vdW-DF-cx run on BaPb2Cl6 (P-62m) finished: energy of formation = -1.77 eV/atom
r2SCAN+rVV10 run on GeBrF (P21) finished: energy of formation = -1.35 eV/atom